Within r2SCAN, cobalt vacancy diffusion in CoSi2 (Fm-3m) (self-diffusion) (remark: not checked against measurements; activation energies built on it missed their lab check) is found to have an activation energy for migration in three dimensions of 2.54 eV.